Simulation summary

Within r²SCAN, Mg,Nb-codoped polar orthorhombic ZrO2 (Pca2₁) with 6.25% Mg and 12.5% Nb on the cation sites (cell and ions relaxed to zero stress, single Zr26Nb4Mg2O64 SQS cell) (remark: not checked against measurements) is found to have an average high-frequency dielectric constant ε∞ of 5.12. The reaction S-S + H2 → S-H + H-S of one molecule with one S-S bond in amorphous phase of GeS2 (at one 2.05 Å bond picked for a low transition state and as typical, with the attacked S bonded to 1 S and 1 Ge, and the leaving S to 1 S and 1 Ge at an angle of 100° to the bond) was studied in rev-vdW-DF2 on r2SCAN+rVV10 geometries (remark: barely checked against measurements; a learned potential made the glass; other bonds change too; probably about 0.2 eV too low, to judge by coupled cluster on molecules), where its activation barrier ΔE‡ referenced to the molecule's most stable precursor state at the bond equals 1.83 eV. The magnesium–zinc complex (Mg_Ga–Zn_Ga) in wurtzite GaN [P6_3mc] (charge 0, spin 1, about Cs symmetry, nucleus: N with 3 Ga at 1.92 to 1.94 Å and 1 Zn at 2.01 Å, 3.22 Å from the atom with the most spin, mean of 2 alike) was studied in DD-PBE0 on HSE06 geometries (remark: probably depends on the cell's size), where its isotropic hyperfine parameter A_iso of ¹⁴N equals 3.02 MHz, its ¹⁴N anisotropic hyperfine constant b (A∥ = a + 2b) equals 3.12 MHz and its Voronoi spin population of the atom equals 0.145 electrons. the reaction Ti(CH3)2Cp2(g) + 17 AlH(CH3)2(g) → Al3Ti(s) + 2 AlCp(g) + 12 Al(CH3)3(g) + 17/2 H2(g) was studied in optB88-vdW//rev-vdW-DF2 (remark: this method missed its lab check, putting depositions too far uphill), where its electronic energy of reaction equals -5.23 eV, its reaction free energy at 200 °C with each gas at 1 bar equals -6.32 eV, its reaction free energy at 300 °C with each gas at 1 bar equals -6.60 eV and its reaction free energy at 400 °C with each gas at 1 bar equals -6.87 eV. Substitutional zinc on the hafnium site (Zn_Hf) in HfZrO4 [Pc] (polar orthorhombic phase, Hf and Zr in alternate (001) planes, charge -1, spin 1/2, about C1 symmetry, nucleus: O with 2 Zr at 2.05 to 2.14 Å and 1 Hf at 2.15 Å, 2.77 Å from the atom with the most spin) was studied in HSE06 (remark: this charge is never the stable one), where its ¹⁷O principal hyperfine coupling constant (smallest in magnitude) equals -1.07 MHz, its intermediate-magnitude principal value of the ¹⁷O hyperfine tensor equals -1.17 MHz, its ¹⁷O principal hyperfine coupling constant (largest in magnitude) equals -14.2 MHz and its core correction A1c to the ¹⁷O Fermi-contact hyperfine coupling equals 3.42 MHz. In on C's site in C [Fd-3m] (charge +1, spin 1, about C3v symmetry, nucleus: C with 3 C at 1.48 to 1.50 Å and 1 In at 1.93 Å, with the most spin, mean of 3 alike) was studied in r2SCAN on HSE06 geometries (remark: in a test radical the isotropic part was over 25% off the all-electron value), where its isotropic ¹³C hyperfine coupling constant equals 29.1 MHz and its axial component b of the carbon-13 hyperfine tensor (A∥ = a + 2b) equals 19.9 MHz. Within optB86b-vdW on r2SCAN geometries, substitutional chromium on the aluminum site (Cr_Al) in AuAl2 [Fm-3m] (remark: not checked against measurements) is found to have a heat of solution of chromium (references: bulk Cr and bulk Al) of 1.72 eV. Within r²SCAN, tetragonal (P42/nmc) HfO2 co-doped with 6.25 at.% Ba and 6.25 at.% W (cation basis) (cell and ions relaxed to zero stress, single Hf28Ba2W2O64 SQS cell) (remark: not checked against measurements; the tetragonal cell is distorted, and is tetragonal only on average) is found to have a min(apc, bpc, cpc) of 5.135 Å, a middle pseudocubic lattice parameter of 5.149 Å and a longest pseudocubic lattice constant of 5.226 Å. The etch step H(g) → H (on the site's neighbour Ge), with the surface's Ge-Ge parted (the first reaction of H• near the Ge-Ge back bond of (*Ge)2(*GeBr)GeBr) on (100) germanium with a 2×1 dimer reconstruction and every dimer atom singly Br-terminated (cell area 1.28 nm²) was studied in HSE06-D3(BJ)//r2SCAN+rVV10 (remark: its k-points omit Γ, so the gap may be too wide; the saddle may be that of another motion), where its calculated E_gap (thin slab, incl. surface states, TS) equals 1.64 eV. gaseous SiF3(dmp) (name: (3-dimethylaminopropyl)trifluorosilane) was studied in binary-encounter-Bethe (BEB) theory on G0W0 levels//ωB97X-D3(BJ) (remark: not checked against measurements), where its electron energy at the ionization cross section maximum equals 87 eV. Sulfur at a substitutional site (S_Si) in diamond cubic Si [Fd-3m] (charge +1, spin 1/2, about Td symmetry, nucleus: S with 4 Si at 2.44 Å, part of the defect, 2.44 Å from the atom with the most spin) was studied in DD-PBE0 on HSE06 geometries (remark: the isotropic part lacks core polarization), where its isotropic ³³S hyperfine constant equals 302 MHz and its anisotropic ³³S hyperfine parameter b (A∥ = a + 2b) equals 0.00 MHz. The band of the C-H stretch of CH3 bonded to N (the lower in wavenumber of 2 such; 2 modes per cell) at the reacting site before the step NMe2* → MeN=CH2* + H* (earlier: NMe2 is adsorbed alone) on bare ruthenium (0001) substrate (1.0 nm² surface cell) was studied in GGA-PBEsol (remark: not checked against measurements), where its infrared band strength per cell for out-of-plane polarisation equals 17 km/mol. The chlorine–tantalum complex (Cl_O–Ta_Zr) in monoclinic ZrO2 [P2_1/c] (charge 0, spin 1, on the O site with 3 Zr at a mean 2.09 Å, about C1 symmetry, nucleus: Zr with 6 O at 2.03 to 2.26 Å and 1 Cl at 2.61 Å, 3.63 Å from the atom with the most spin) was studied in HSE06 (remark: hardly checked against measurements for such a metal; the isotropic part is numerically unsure by about 3 MHz; the isotropic part lacks core polarization), where its zirconium-91 principal hyperfine coupling (smallest in magnitude) equals -4.26 MHz, its ⁹¹Zr hyperfine interaction tensor eigenvalue of second-largest magnitude equals -4.66 MHz and its A(⁹¹Zr) principal value (largest in magnitude) equals -5.90 MHz. An O atom (bonded to 1 In, 1 Ga and 1 Zn; 3.42 Å from the defect) at an O vacancy holding one H (charge +1; as H on metal; the missing O was bonded to 1 Ga and 2 Zn; nearest metals Ga at 1.9 Å, Zn at 1.9 Å, Zn at 2.5 Å, Ga at 3.3 Å and Zn at 3.4 Å) in amorphous In-Ga-Zn oxide (In:Ga:Zn = 1:1:2) was studied in r²SCAN (remark: such values missed their lab check; a learned potential made the glass; the sign means little, as η is near 1), where its C_Q(¹⁷O) equals 4.81 MHz and its quadrupolar asymmetry equals 0.94. Mg on Al's site next to Y on Al's site in wurtzite AlN [P63mc] (charge 0, spin 1/2, about Cs symmetry, nucleus: Al with 4 N at 1.87 to 1.90 Å, 4.52 Å from the atom with the most spin, mean of 2 alike) was studied in HSE06 (remark: the isotropic part lacks core polarization), where its isotropic hyperfine parameter a for ²⁷Al equals 1.20 MHz and its b(²⁷Al) = (A∥ − A_iso)/2 equals 1.33 MHz. An O atom (bonded to 1 In, 1 Ga and 1 Zn at 1.88 to 2.19 Å) in In-Ga-Zn oxide (amorphous, 2:1:1 metal atomic ratio) (defect-free, melt-quenched sample 8) was studied in LAK on r2SCAN geometries (remark: such values missed their lab check; a learned potential made the glass), where its C_Q(¹⁷O) equals 3.79 MHz. Within r²SCAN, HfO2:Nd (Pca2₁, 6.25% cation-site substitution, 1.56% of O sites vacant for charge balance) (biaxially strained (+2%) (111) film, single Hf30Nd2O63 SQS, coherent polarization reversal by exchange of the polar and nonpolar spacer layers) (remark: not checked against measurements; another path to the same state is lower) is found to have an energy barrier for polarization reversal of 43.3 meV per formula unit. thermal ALD of TiAl on Al-terminated γ-TiAl(110) from Ti(N(CH3)2)4, then AlH(CH3)2 (doses: 10 Pa for 2 s then 100 Pa for 10 s, with 5 s purges) was studied in a mean-field microkinetic model on rev-vdW-DF2 (worse than guessing on published processes) (remark: this model missed its lab check; the model has no sink for the precursor's carbon, so any that stays limits growth; some by-products' volatility is assumed; saturation is unsure, as dense layers rebuild the surface; the cycles deposit an excess of the co-reactant's metal, with solid AlN favoured; the co-reactant alone keeps depositing its own metal; not yet steady), where its net Al deposition per ALD cycle at 300 °C equals 7.3 atoms/nm² and its net Ti deposition per ALD cycle at 300 °C equals 0.038 atoms/nm². An ordered monolayer of the phosphonic acid C4H11O3P (R-PO(OH)2 → RPO3* + H2, R = butyl) on adsorbate-free Al(111) surface (Γ = 3.63 molecules nm⁻², 1/cell) was studied in rev-vdW-DF2 (remark: this kind of calculation missed its lab check; such tilts were far too large), where its chain tilt θt away from the perpendicular to the surface equals 45 degrees. Within rev-vdW-DF2, an ordered monolayer of the phosphonic acid C18H39O3P (R-PO(OH)2 → RPO3H* + H*, R = octadecyl, H* on a surface anion) on bare RuO2(110) (5.1 molecules per nm², 2 per cell) (remark: r2SCAN+rVV10's magnetism here may be an artefact; not every molecule is bonded to the surface; protons moved, so the layer isn't quite the equation's product; without spin, though the layer may be magnetic) is found to have a count of tail torsion angles in the gauche state of 0 per cell, an average number of bonds between adsorbate and surface, Nb of 1 per molecule and an average length of the bonds between the molecule's oxygen and surface ruthenium of 2.08 Å. the reaction Rh(CH2CHCH2)3* + O* → Rh(CH2CHCH2)2* + CH2CHCH2O* on Rh(111) precovered with 5.7 CO per nm² (supercell area of 1.57 nm²) was studied in harmonic transition-state theory on optB88-vdW//rev-vdW-DF2 (remark: the same calculation in rev-vdW-DF2 missed its lab check on clean surfaces' barriers; an adsorbed state may be short-lived; the barrier may be too low, as DFT didn't follow the whole path; DFT didn't follow the whole path), where its 200 °C forward rate constant per site at unit coverages, log10(k/s⁻¹) equals -2.5, its 300 °C forward rate constant per site at unit coverages, log10(k/s⁻¹) equals 0.3 and its 400 °C forward rate constant per site at unit coverages, log10(k/s⁻¹) equals 2.2. Se-site-doped 2H-MoSe2 (P63/mmc) with an atomic ratio Cl/(Se + Cl) of 1.56% (5.0×10²⁰ cm⁻³) (3D bulk layered phase, charge-neutral ordered dopants, undoped r2SCAN+rVV10 cell, 3m dopant site, no spin-orbit) was studied in LAK on r2SCAN+rVV10 geometries (remark: not checked against measurements; another form is close in energy, and other methods may prefer it), where its height of the conduction valley at 0.25 of the K-to-H distance above the conduction band minimum in the pristine host equals 0.172 eV, its Δ energy of the conduction valley 0.25 of the way from K to H above the CBM, doped vs. undoped equals 0.070 eV, its depth of the valence valley at K below the valence band edge in the undoped host equals 0.315 eV and its change on doping in the depth of the valence valley at K below the valence band edge equals -0.007 eV. Within r2SCAN on r2SCAN+rVV10 geometries, the reaction Si-O + NH3 → Si-NH2 + H-O of one molecule with one Si-O bond in amorphous ZrSiO4 (at one 1.64 Å bond picked for a low transition state, with the attacked Si bonded to 4 O, and the leaving O to 1 Si and 2 Zr at angles of 100° and 137° to the bond) (remark: the same calculation in r2SCAN+rVV10 missed its lab check on reaction energies; a learned potential made the glass; other bonds change too; the search is unsure in glasses with a metal) is found to have a product-state energy with the free molecule plus empty glass as the zero of energy (negative = more stable) of 0.09 eV. The boron–boron complex (B_C–B_Si) in 3C-SiC (3C polytype, charge -1, C3v symmetry, local vibrational mode: the highest of 2, mostly of atoms other than the defect's B and B, in a phonon gap) was studied in RPBE at r2SCAN's lattice (remark: its lab check passed, but had no case like this), where its harmonic wavenumber equals 719 cm^-1.